Simulation summary

r2SCAN run on Cu₂RuNb (P4/mmm, No. 123) finished: density = 9.785 g/cm³, average nearest-neighbor distance = 2.571 angstrom, unit-cell parameter a = 3.636 angstrom, lattice constant c = 4.121 angstrom, average nearest-neighbor distance at the 12-coordinate Cu site = 2.689 angstrom